## Ru2PdZn9 (#123)
r²SCAN results
bulk modulus: 147 GPa

## Ti12PdAl3 (#123)
r²SCAN results
states at the Fermi level: 0.99 per eV per atom